Calculated properties

Within r²SCAN+rVV10, the band of the umbrella of CH3 bonded to three Ru (one mode per cell) at the reacting site after the step SiMe3* → SiMe2* + Me* (earlier: SiMe3(NMe2) dissociates at its bond to NMe2) on bare Ru(0001) surface (1.0 nm² cell) (remark: not checked against measurements; the product may have lower forms) is found to have an out-of-plane IR intensity per cell of 8.5 km/mol.
Within LAK on r²SCAN geometries, a Ga atom (bonded to 4 O; 3.03 Å from the defect) at interstitial H (charge -1; as H on metal; nearest metals Ga at 1.5 Å, Ga at 3.0 Å, Ga at 3.0 Å, Ga at 3.2 Å and Ga at 3.3 Å) in a-InGaO (In:Ga = 1:5) (remark: such values missed their lab check; a learned potential made the glass; usually not the lowest form at this charge) is found to have a gallium-71 quadrupolar coupling C_Q of -22.8 MHz.